* magnesium-doped wurtzite ZnS (41.7% of cation sites), σ = 0, single SQS configuration, Zn₂₈Mg₂₀S₄₈: r²SCAN+rVV10 mean Bader charge on Zn atoms 0.97 e, mean Bader charge on Mg atoms 1.68 e, mean Bader charge on S atoms -1.27 e
* a-In–Ga–Zn–O with cation ratio In:Ga:Zn = 2:1:3, O atom (neighbours Zn at 1.85 Å (which has 4 O), Zn at 1.91 Å (4 O), Zn at 1.94 Å (4 O); 3.01 Å from the defect) at an O vacancy holding one H (charge -1; as H on metal; the missing O was bonded to 2 In, 1 Ga and 1 Zn; nearest metals In at 2.0 Å, In at 2.2 Å, Zn at 2.5 Å, Ga at 3.0 Å and Zn at 3.1 Å): r²SCAN ΔSCF (remark: not checked against measurements; a learned potential made the glass; metals trap two of the electrons, and in HSE06 such forms are almost never as stable as charge +1; without the cell's charged background, about 0.2 eV higher per unit of positive charge) O 1s core-level binding energy shift relative to the O average in the defect-free film -0.61 eV
* N1 Zr1 [Fm3̄m], isolated 2.98 nm thick (100) slab, at 300 K, for charge transport in the [001] direction in a slab of 13 atomic planes: DFT (r2SCAN) (remark: not checked against measurements) ballistic conductance per unit width 36.8 G₀/nm, G_ballistic/A 0.956 ×10¹⁵ S/m², specific ballistic conductance (G/A) divided by its bulk value 0.911, σ/σ_bulk (same constant τ) 0.831
* amorphous SiO₂ with 4.1×10¹⁴ F atoms/cm², ligand transfer F* + AlCl2(CH3) → Cl* + AlFCl(CH3), which hands Cl to a top Si atom (originally bonded to 3 O and 1 F), A = 1.45 nm² per surface cell: r²SCAN+rVV10 (remark: not checked against measurements; one patch of a glass that a learned potential made; the surface is metastable, as it has a lower form) adsorption energy of the unreacted molecule (negative = exothermic) -0.86 eV, reaction energy at infinite separation of both reactants and products 0.33 eV, energy of the adsorbed products relative to the separated reactants, before desorption -0.76 eV, energy change on desorption of the gaseous product 1.09 eV
* MoH2(EtCp)2 adsorbed on Mo(110) precovered with 9.1 NH per nm², lateral cell area: 1.75 nm²: rev-vdW-DF2 (remark: this method missed its lab check on clean surfaces; the layer rearranges into a higher form than its reference, and a lower one may exist; an adsorbate's ring lies on the surface, and has nearly left its metal; it may split as it lands; the layer has a lower arrangement that the search missed) change in E_ads with respect to the pristine surface (positive = less strongly bound) 2.36 eV
* a-Ta₂O₅, reaction Ta-O + CH3OH → Ta-OCH3 + H-O of one molecule with one Ta-O bond, scission of a representative 2.03 Å bond, with 6 O around the attacked tantalum and 3 Ta around the leaving oxygen, whose other bonds lie 130° and 135° from it: r²SCAN+rVV10 (remark: not checked against measurements; a learned potential made the glass; other bonds change too; the search is unsure in glasses with a metal) energy of the unreacted molecule adjacent to the bond vs. the isolated molecule and guest-free glass 0.32 eV
* As1 Ta1 [I4₁md], isolated 1.17 nm thick (001) slab, 8-atomic-layer film with inequivalent surfaces, ordered N overlayer (8.4 atoms nm⁻²) on the Ta-terminated top side, at 300 K, current parallel to the less conductive in-plane <100> axis, atomic-sphere projection: DFT (r2SCAN) relative contribution of atomic layer 6 from the top (arsenic) to the ballistic conductance 3.1 %, relative contribution of atomic layer 7 from the top (tantalum) to the ballistic conductance 13.7 %, relative contribution of atomic layer 8 from the top (arsenic) to the ballistic conductance 12.8 %
* SiCl₃CH₃/NiSi(010) (Ni/Si-terminated, axis convention b < a < c): RPBE//rev-vdW-DF2 (remark: the same calculation in rev-vdW-DF2 missed its lab check) adsorption energy ΔE_ads (exothermic negative) 0.30 eV, reaction energy of formation from gaseous CH₄, SiH₄, HCl and H₂ -1.66 eV
* gaseous Co(CO)2(NO)(PH3), name: dicarbonyl(nitrosyl)(phosphine)cobalt: binary-encounter-Bethe (BEB) theory on G0W0 levels//ωB97X-D3(BJ) (remark: not checked against measurements; spin-contaminated) electron-impact ionization rate constant (Maxwellian EEDF, Te = 2 eV) 6.2e-16 m³/s, electron-impact ionization rate constant (Maxwellian EEDF, Te = 3 eV) 3.9e-15 m³/s, electron-impact ionization rate constant (Maxwellian EEDF, Te = 5 eV) 2.2e-14 m³/s, electron-impact ionization rate constant (Maxwellian EEDF, Te = 10 eV) 1.1e-13 m³/s
* homogeneous gas-phase protolytic reaction between WO₂ClF and HF producing WO₂F₂ and HCl: r²SCAN-D4//ωB97X-D3(BJ) (remark: the same calculation in ωB97M-V missed its lab check on activation energies) activation enthalpy at 298 K relative to the separated reactants on the singlet surface 12.1 kJ mol⁻¹
* splitting of surface-bound Ta(HI)(NH)I₄ into surface-bound Ta(NH)I₄ and HI on the nitrogen-terminated (101̄1) face of the epsilon phase of TaN: r²SCAN+rVV10//rev-vdW-DF2 (remark: this method puts whole depositions too far uphill) reaction energy for separately adsorbed reactants and products -3.07 eV
* one Sn atom on free-standing monolayer 1T-HfSe2 with two Se vacancies, one in each face and as close as they can be: r²SCAN+rVV10 (remark: not checked against measurements; may not be converged; the empty opening is metastable; assumes that the spin changes freely; leaving the opening costs more) barrier to cross the sheet from its landing position 0.26 eV, penetration barrier through the sheet from the most stable site 0.41 eV
* gas-phase ion-pair formation e⁻ + HfMe(NMe2) → HfMe⁻ + NMe2⁺ (rearranged) + e⁻: r²SCAN-D4//ωB97X-D3(BJ) (remark: not checked against measurements; the spin-orbit correction may lower a closed shell slightly too much) thermochemical threshold Eth(0 K) 9.60 eV
* Pd2 Si1 [P6̄2m], W impurity, Δμi ≤ 0 and vacancy E_f ≥ 0 as the only bounds on the rich limits, no limits from other compounds: RPBE on r²SCAN geometries (remark: not checked against measurements; a lower, disordered structure isn't counted; this route is in doubt) equilibrium interstitial diffusion activation energy Q in the Pd-rich limit, measured from its lowest-energy site 2.98 eV, equilibrium interstitial diffusion activation energy Q in the Si-rich limit, measured from its lowest-energy site 3.09 eV
* rutile GeO₂, O vacancy, spin magnetic moments of 1 and 0 μB in charge states +1 and 0, respectively: DFT (r2SCAN) (remark: one charge is never the lowest (negative U)) mass-weighted structural difference ΔQ = (Σ mi ΔR_i²)^½ between charge states +1 and 0 2.60 amu^½ Å, largest shift in atomic position between the relaxed +1 and 0 charge states 0.18 angstrom
* Sn on Ga's site with added H near the interface of amorphous Al2O3 on amorphous InGaZnO4, 2.5 Å into the amorphous InGaZnO4 from interface 2: hybrid DFT (HSE06) (remark: one site in one model; includes a wider rearrangement of the stack; not checked against measurements) energy gain on capture of a free H atom (positive if bound) without change of the charge state +1 1.30 eV